Computed values

Formula  Symmetry  Case  Functional  Remark  m_e* [m₀]
Ga₅P₂As₂Sb  C2, #5  -  DFT (LDA)  -  0.05
CsRbAu₂ intermetallic  Amm2, #38  -  DFT-r2SCAN  doubtful  0.25
La₂SeF₂Cl₂  R-3m, #166  two-dimensional structure, layer number N = 1  rVV10  -  0.91
ScSCl  Pmmn, #59  -  TPSS  doubtful  0.92